Calculated properties

r²SCAN run on amorphous InGaZnO4 generated with a cooling rate of 3 K/ps, Zn atom (bonded to 4 O; 3.30 Å from the defect) at an O vacancy holding one H (charge -1; as H on metal; the missing O was bonded to 2 Ga and 2 Zn; nearest metals Zn at 1.3 Å, Zn at 1.6 Å, Ga at 2.3 Å, In at 2.8 Å and Ga at 3.2 Å) (remark: not checked against measurements; a learned potential made the glass; it may ionize in a larger cell; metals trap two of the electrons, and in HSE06 such forms are almost never as stable as charge +1; without the cell's charged background, about 0.2 eV higher per unit of positive charge; with the core hole its sign may differ) finished: Zn 1s binding energy shift in the initial-state approximation, relative to the Zn mean in the pristine film = -0.31 eV, change in the atom's initial-state Zn 1s binding energy on introducing the defect = -0.62 eV
r²SCAN run on non-crystalline In-Zn oxide of metal composition In:Zn = 1:1, Zn atom (bonded to 4 O; 3.64 Å from the defect) at an O vacancy (charge 0; the missing O was bonded to 2 In and 1 Zn; nearest metals Zn at 1.7 Å, In at 1.7 Å, In at 2.1 Å, In at 3.2 Å and In at 3.4 Å) (remark: not checked against measurements; a learned potential made the glass; with the core hole its sign may differ) finished: Zn 1s binding energy shift in the initial-state approximation, relative to the Zn mean in the pristine film = 0.14 eV, change in the atom's initial-state Zn 1s binding energy on introducing the defect = 0.19 eV
r²SCAN run on amorphous In-Ga-Zn-O (In:Ga:Zn = 5:1:3), Zn atom (bonded to 4 O; 2.56 Å from the defect) at interstitial H (charge +1; as a hydroxyl; nearest metals Ga at 2.4 Å, Zn at 2.5 Å, Zn at 2.6 Å, Zn at 3.1 Å and Ga at 3.2 Å) (remark: not checked against measurements; a learned potential made the glass; includes a lasting rearrangement of the glass; without the cell's charged background, about 0.2 eV higher per unit of positive charge; with the core hole its sign may differ) finished: Zn 1s binding energy shift in the initial-state approximation, relative to the Zn mean in the pristine film = -0.03 eV, change in the atom's initial-state Zn 1s binding energy on introducing the defect = 0.03 eV
r²SCAN run on amorphous In-Ga-Zn-O (In:Ga:Zn = 2:1:2), Zn atom (bonded to 4 O; 3.49 Å from the defect) at an O vacancy holding one H (charge +1; as H on metal; the missing O was bonded to 2 In and 2 Zn; nearest metals Zn at 1.8 Å, Zn at 1.9 Å, In at 2.2 Å, In at 2.6 Å and Ga at 3.4 Å) (remark: not checked against measurements; a learned potential made the glass; without the cell's charged background, about 0.2 eV higher per unit of positive charge; with the core hole its sign may differ) finished: Zn 1s binding energy shift in the initial-state approximation, relative to the Zn mean in the pristine film = -0.16 eV, change in the atom's initial-state Zn 1s binding energy on introducing the defect = -0.01 eV
r²SCAN run on amorphous In-Ga-Zn-O (In:Ga:Zn = 1:3:6), Zn atom (neighbours O at 1.92, 1.97 and 1.99 Å; H at 1.79 Å; nearest metal Zn at 2.88 Å; 1.79 Å from the defect) at an O vacancy holding one H (charge +1; as H on metal; the missing O was bonded to 1 In and 2 Zn; nearest metals Zn at 1.9 Å, In at 2.1 Å, Zn at 2.4 Å, Zn at 3.0 Å and Zn at 3.0 Å) (remark: not checked against measurements; a learned potential made the glass; without the cell's charged background, about 0.2 eV higher per unit of positive charge; with the core hole its sign may differ) finished: Zn 1s binding energy shift in the initial-state approximation, relative to the Zn mean in the pristine film = 0.84 eV, change in the atom's initial-state Zn 1s binding energy on introducing the defect = 0.98 eV
r²SCAN run on amorphous In-Ga-Zn-O (In:Ga:Zn = 1:2:1), Zn atom (bonded to 4 O; 3.23 Å from the defect) at an O vacancy holding one H (charge +1; as H on metal; the missing O was bonded to 3 Ga; nearest metals Ga at 1.7 Å, Ga at 2.7 Å, Zn at 3.2 Å, Ga at 3.3 Å and Zn at 3.5 Å) (remark: not checked against measurements; a learned potential made the glass; without the cell's charged background, about 0.2 eV higher per unit of positive charge; with the core hole its sign may differ) finished: Zn 1s binding energy shift in the initial-state approximation, relative to the Zn mean in the pristine film = -0.18 eV, change in the atom's initial-state Zn 1s binding energy on introducing the defect = -0.26 eV
r²SCAN run on amorphous In-Ga-Zn-O (In:Ga:Zn = 2:1:3), Zn atom (bonded to 5 O; to 4 O without the defect; 2.91 Å from the defect) at interstitial H (charge -1; as a hydroxyl; nearest metals Zn at 2.5 Å, Zn at 2.6 Å, In at 2.7 Å, In at 2.9 Å and Zn at 2.9 Å) (remark: not checked against measurements; a learned potential made the glass; it may ionize in a larger cell; metals trap two of the electrons, and in HSE06 such forms are almost never as stable as charge +1; without the cell's charged background, about 0.2 eV higher per unit of positive charge; with the core hole its sign may differ) finished: Zn 1s binding energy shift in the initial-state approximation, relative to the Zn mean in the pristine film = -0.17 eV, change in the atom's initial-state Zn 1s binding energy on introducing the defect = -0.34 eV
r²SCAN run on amorphous In-Ga-Zn-O (In:Ga:Zn = 2:1:1), Zn atom (bonded to 4 O; 2.34 Å from the defect) at interstitial H (charge +1; as a hydroxyl; nearest metals Zn at 2.3 Å, In at 2.6 Å, In at 2.7 Å, In at 2.9 Å and In at 2.9 Å) (remark: not checked against measurements; a learned potential made the glass; without the cell's charged background, about 0.2 eV higher per unit of positive charge; with the core hole its sign may differ) finished: Zn 1s binding energy shift in the initial-state approximation, relative to the Zn mean in the pristine film = 0.11 eV, change in the atom's initial-state Zn 1s binding energy on introducing the defect = 0.35 eV
r²SCAN run on non-crystalline In-Zn oxide of metal composition In:Zn = 1:2, Zn atom (bonded to 4 O; 3.05 Å from the defect) at interstitial H (charge -1; as H on metal; nearest metals Zn at 1.5 Å, In at 2.2 Å, Zn at 2.5 Å, In at 2.6 Å and Zn at 2.8 Å) (remark: not checked against measurements; a learned potential made the glass; usually not the lowest form at this charge; includes a lasting rearrangement of the glass; without the cell's charged background, about 0.2 eV higher per unit of positive charge; with the core hole its sign may differ) finished: Zn 1s binding energy shift in the initial-state approximation, relative to the Zn mean in the pristine film = 0.23 eV, change in the atom's initial-state Zn 1s binding energy on introducing the defect = -0.17 eV
r²SCAN run on non-crystalline In-Zn oxide of metal composition In:Zn = 1:3, Zn atom (bonded to 4 O; 3.58 Å from the defect) (the lower in shift of 2 such) at interstitial H (charge -1; as H on metal; nearest metals Zn at 1.7 Å, Zn at 1.7 Å, Zn at 2.6 Å, Zn at 2.6 Å and Zn at 2.7 Å) (remark: not checked against measurements; a learned potential made the glass; usually not the lowest form at this charge; without the cell's charged background, about 0.2 eV higher per unit of positive charge; with the core hole its sign may differ) finished: Zn 1s binding energy shift in the initial-state approximation, relative to the Zn mean in the pristine film = -0.33 eV, change in the atom's initial-state Zn 1s binding energy on introducing the defect = -0.01 eV
r²SCAN run on amorphous In-Ga-Zn-O (In:Ga:Zn = 1:3:2), Zn atom (neighbours O at 1.93, 2.04 and 2.08 Å; H at 1.58 Å; nearest metal Ga at 2.92 Å; 1.58 Å from the defect) at an O vacancy holding one H (charge -1; as H on metal; the missing O was bonded to 2 Ga and 1 Zn; nearest metals Zn at 1.9 Å, Ga at 2.0 Å, Ga at 2.7 Å, Ga at 3.2 Å and In at 3.4 Å) (remark: not checked against measurements; a learned potential made the glass; metals trap two of the electrons, and in HSE06 such forms are almost never as stable as charge +1; without the cell's charged background, about 0.2 eV higher per unit of positive charge; with the core hole its sign may differ) finished: Zn 1s binding energy shift in the initial-state approximation, relative to the Zn mean in the pristine film = 0.35 eV, change in the atom's initial-state Zn 1s binding energy on introducing the defect = 0.29 eV
r²SCAN run on non-crystalline In-Zn oxide of metal composition In:Zn = 1:5, Zn atom (bonded to 4 O; to 5 O without the defect; 2.03 Å from the defect) at an O vacancy holding one H (charge +1; as H on metal; the missing O was bonded to 4 Zn; nearest metals Zn at 2.0 Å, Zn at 2.1 Å, Zn at 2.2 Å, Zn at 2.6 Å and Zn at 3.6 Å) (remark: not checked against measurements; a learned potential made the glass; includes a lasting rearrangement of the glass; without the cell's charged background, about 0.2 eV higher per unit of positive charge; with the core hole its sign may differ) finished: Zn 1s binding energy shift in the initial-state approximation, relative to the Zn mean in the pristine film = 0.39 eV, change in the atom's initial-state Zn 1s binding energy on introducing the defect = 0.23 eV
r²SCAN run on non-crystalline Ga-Zn oxide of metal composition Ga:Zn = 1:5, Zn atom (bonded to 4 O; 3.81 Å from the defect) at an O vacancy holding one H (charge +1; as H on metal; the missing O was bonded to 4 Zn; nearest metals Zn at 1.7 Å, Zn at 2.1 Å, Zn at 2.8 Å, Zn at 3.2 Å and Zn at 3.6 Å) (remark: not checked against measurements; a learned potential made the glass; includes a lasting rearrangement of the glass; without the cell's charged background, about 0.2 eV higher per unit of positive charge; with the core hole its sign may differ) finished: Zn 1s binding energy shift in the initial-state approximation, relative to the Zn mean in the pristine film = -0.23 eV, change in the atom's initial-state Zn 1s binding energy on introducing the defect = -0.09 eV
r²SCAN run on amorphous In-Ga-Zn oxide (In:Ga:Zn = 1:1:2), Zn atom (bonded to 4 O; 2.10 Å from the defect) at an O vacancy (charge 0; the missing O was bonded to 2 Ga and 1 Zn; nearest metals Ga at 1.4 Å, Ga at 1.4 Å, Zn at 2.1 Å, In at 3.1 Å and Zn at 3.2 Å) (remark: not checked against measurements; a learned potential made the glass; with the core hole its sign may differ) finished: Zn 1s binding energy shift in the initial-state approximation, relative to the Zn mean in the pristine film = 0.30 eV, change in the atom's initial-state Zn 1s binding energy on introducing the defect = 0.40 eV
r²SCAN run on amorphous In-Ga-Zn-O (In:Ga:Zn = 1:1:4), Zn atom (bonded to 5 O; 2.46 Å from the defect) at interstitial H (charge -1; as H on metal; nearest metals Ga at 1.6 Å, In at 2.2 Å, Zn at 2.5 Å, In at 3.4 Å and Ga at 3.5 Å) (remark: not checked against measurements; a learned potential made the glass; usually not the lowest form at this charge; includes a lasting rearrangement of the glass; without the cell's charged background, about 0.2 eV higher per unit of positive charge; with the core hole its sign may differ) finished: Zn 1s binding energy shift in the initial-state approximation, relative to the Zn mean in the pristine film = 0.13 eV, change in the atom's initial-state Zn 1s binding energy on introducing the defect = -0.04 eV